Calculated properties

Task: estimate the PBEsol result for a neutral Mn antisite on the Si site (MnSi) in B20 MnSi (32-site supercell) (remark: doubtful).
Answer: mean radial shift ⟨Δr⟩ of the defect's first neighbours (negative if inward) -0.024 Å and maximum host-atom displacement 0.084 Å